GGA-PBE predicts that ScCr6Ge6 (P6/mmm, No. 191) has a formation enthalpy of -0.19 eV/atom.

r²SCAN gives CuS (P63mc, No. 186) (remark: doubtful) a c of 12.26 Å.

GGA-PBE predicts that InB3P4 (P-43m, No. 215) has a calculated VBM–CBM gap of 0.00 eV.

revPBE gives a 2D slab of SnSb2S2Te2 (+1% biaxial strain in its plane) a strain energy per atom of 1.067 meV atom⁻¹ and a mean in-plane 2D stress (positive = tensile) of 0.862 N/m.

GGA-PBE gives TiSi2O6 (C222, No. 21) a calculated VBM–CBM gap of 4.04 eV.

rev-vdW-DF2 gives AlB3N3P (Imm2) (at 6 GPa) a calculated VBM–CBM gap of 0.92 eV.

EAM (force field) predicts that MoCo2 (P63/mmc, No. 194) has a bulk modulus B_0 of 174 GPa.

PBE+D3(BJ) gives VHfSSe3 (P3m1, No. 156) a formation enthalpy of -1.06 eV/atom.

optB88-vdW predicts that alpha-Sn (Fd-3m) has an average DOS within approximately ±0.2 eV of the Fermi level of 0.093 states/eV per atom.

PBE+U predicts that GdEuB12 (Fm-3m, No. 225) has a volume of 10.1 Å3/atom.

GGA-PBEsol predicts that Ru5Ni3 (Pmm2, No. 25) (-3.6% biaxial strain in the (001) plane, other dimensions held) has a nearest-neighbor distance averaged over all atoms of 2.479 Å, a shortest bond length from Ni to its first coordination sphere of 2.471 Å and a longest Ni–X distance (X = first-shell neighbor) of 2.636 Å.

revPBE+D3(BJ) predicts that chalcopyrite CuGaSe2 (+1% uniaxial strain along [110]) has a calculated VBM–CBM gap of 0.15 eV. Measurements on unstrained CuGaSe2 (I-42d) find a band gap of 1.6 eV.

PET-OMat-S+D3(BJ) (machine-learned potential) gives Bi5SbSe6 (P3m1, No. 156) (+6.75% shear strain between [1-100] and [0001]) a strain energy per atom of 12.62 meV atom⁻¹ and a stress in shear of 2.097 GPa.

GGA-PBEsol predicts that α-LiAlO2 (R-3m, No. 166) (+1.2% biaxial strain in the (0001) plane) has a calculated E_g (direct) of 6.187 eV.

r²SCAN+D3(BJ) gives CdSnO3 (R32, No. 155) (remark: doubtful: it includes the strain energy of another functional's geometry) a formation enthalpy of -1.69 eV/atom.

RPBE gives PdCo2Pt3Ni2 (P4mm, No. 99) a volume of 13.7 Å3/atom.

GGA-PBEsol gives a sheet of HfTe2 a wavenumber of the lowest-lying optical phonon at the Brillouin zone centre (negative if imaginary) of 99.22 cm^-1.

r²SCAN gives TiV3O6 (R3) (+1% biaxial strain in the (0001) plane) (remark: doubtful: it includes the strain energy of another functional's geometry) a strain energy per atom of -5.743 meV atom⁻¹.

PBE+D3(BJ) predicts that InTaAs2Cl2 (Pm, No. 6) has a volume of 25.6 Å3/atom.

GGA-PBE predicts that In3GaP4 (P-4m2) (+1.6% biaxial strain in the (001) plane) has a wavenumber of the lowest-lying optical phonon at the Brillouin zone centre (negative if imaginary) of 61.34 cm^-1.

rVV10 gives Ge2Ga2Te5 (P-3m1, No. 164) (+2.4% biaxial strain in the (0001) plane, other dimensions held) (remark: doubtful: the k-mesh, or the interpolation on it, may be too coarse) an average DOS within approximately ±0.2 eV of the Fermi level of 0.453 states/eV per atom.

r²SCAN predicts that GaAl2N3 (C222, No. 21) (+1% biaxial strain in the (100) plane) has an electron effective mass of 0.28 m_0.

GGA-PBE gives TiTaO4 (Cmmm, No. 65) (-2% uniaxial strain along [010]) a volume of 11.3 Å3/atom.

GGA-PBEsol predicts that BaFe2PAs (I4mm, No. 107) has an a-axis lattice constant of 3.839 Å, a c of 12.32 Å, a crystal density of 6.489 g cm⁻³ and a nearest-neighbor distance averaged over all atoms of 2.431 Å.

GGA-PBE predicts that YNi6Sn4Ge2 (P6/mmm, No. 191) has a volume of 15.9 Å3/atom.

r²SCAN+D4 gives rock-salt KCl (Fm-3m) a mean clamped-ion dielectric constant of 2.260, a n_avg (long-wavelength limit, mean over directions) of 1.503 and a birefringence Δn (n_e − n_o) of 0.000. In experiments on it, the electronic permittivity is 2.13 (NaCl type) and the refractive index is 1.48 (at 1030 nm).

GGA-PBE gives ZnSn2GeO4 (Cm, No. 8) (+2.4% biaxial strain in the (100) plane) a strain energy per atom of 6.270 meV atom⁻¹ and an average in-plane stress (tensile positive) of 2.498 GPa.

PET-OMAD-S (machine-learned potential) gives a sheet of ZrTe2 (remark: without LO-TO splitting) a highest-frequency Γ mode without LO–TO splitting of 224 cm^-1.

PET-OMat-S (machine-learned potential) gives HfV (P-6m2, No. 187) an elastic stiffness c44 of 16.79 GPa.

GGA-PBEsol gives RbI3 (I4/mmm) (remark: doubtful) an average DOS within approximately ±0.2 eV of the Fermi level of 0.745 states/eV per atom.

GLLB-SC predicts that TeSe5 (P1, No. 1) (-2% uniaxial strain along [001]) has a calculated VBM–CBM gap of 0.74 eV.

r²SCAN gives HfW4C5 (P-6m2) an average DOS within approximately ±0.2 eV of the Fermi level of 0.331 states/eV per atom.